Calculated properties

[PBE0] ordered Hf0.5Zr0.5O2 [Pc], Ga-Mg pair (GaHf–MgHf), an ordered alloy (remark: some electrons of Ga_Hf–Mg_Hf(-5) may be the host's own; Ga_Hf–Mg_Hf(-5) may not be converged; the host may rearrange around Ga_Hf–Mg_Hf(-5); some electrons of Ga_Hf(-3) may be the host's own; the host may rearrange around Ga_Hf(-3)): E_b for (Ga_Hf–Mg_Hf)^{5-} formed from Ga_Hf^{3-} + Mg_Hf^{2-} (positive means attraction) = -0.62 eV
[HSE] alpha-quartz SiO2, F-F pair (F_i–F_i) (remark: F_i can rearrange into a lower defect): E_b for Fermi level in the middle of the gap (positive means attraction) = -0.39 eV, E_b for Fermi level at the conduction band minimum (positive means attraction) = -0.39 eV
[HSE] molybdenite (MoS2) [P6_3/mmc], F-vacancy pair (FS–VS): E_b for (F_S–Va_S)^{0} formed from F_S^{0} + Va_S^{0} (positive means attraction) = 0.30 eV, E_b for (F_S–Va_S)^{-} formed from F_S^{0} + Va_S^{-} (positive means attraction) = 0.17 eV
[r²SCAN] hexagonal La2O3 [P-3m1], N-Sr pair (NO–SrLa) (remark: the host may rearrange around N_O–Sr_La(+2); the host may rearrange around N_O(+3); N_O(+3) may not be converged): E_b for (N_O–Sr_La)^{2+} formed from N_O^{3+} + Sr_La^{-} (positive means attraction) = 0.83 eV
[r²SCAN] 2H-WSe2, Mo-P pair (MoW–PSe): E_b for (Mo_W–P_Se)^{0} formed from Mo_W^{0} + P_Se^{0} (positive means attraction) = -0.02 eV, E_b for (Mo_W–P_Se)^{-} formed from Mo_W^{0} + P_Se^{-} (positive means attraction) = -0.01 eV
[HSE] Ga1 In1 O4 Zn1 [P2/m], N-W pair (NO–WIn), an ordered alloy (remark: N_O–W_In(+5) is lower with its parts further apart; the host may rearrange around N_O–W_In(+5); N_O–W_In(+5) may not be converged; the host may rearrange around N_O(+2); W_In(+3) may not be converged): E_b for (N_O–W_In)^{5+} formed from N_O^{2+} + W_In^{3+} (positive means attraction) = -0.67 eV
[r²SCAN] theta-Al2O3 [C2/m], F on O's site next to Mg on Al's site: E_b for (F_O–Mg_Al)^{0} formed from F_O^{+} + Mg_Al^{-} (positive means attraction) = 0.97 eV, E_b for (F_O–Mg_Al)^{2-} formed from F_O^{-} + Mg_Al^{-} (positive means attraction) = 0.26 eV
[HSE] bixbyite In2O3 [Ia-3], Mo-Si pair (MoIn–SiIn): E_b for Fermi level at the host's own trapped hole's level (positive means attraction) = -0.29 eV, E_b for Fermi level in the middle of the gap (positive means attraction) = -0.29 eV, E_b for Fermi level at the conduction band minimum (positive means attraction) = -0.01 eV, E_b for neutral pair from neutral constituents (positive means attraction) = -0.01 eV